Simulation summary

Calculations on TaPd (P4/mmm) with r2SCAN+rVV10 yield an atomic volume of 15.9 Å³/atom.
Calculations on tetragonal LaAuGa6 (P4/mmm) with r²SCAN yield a heat of formation of -0.47 eV/atom.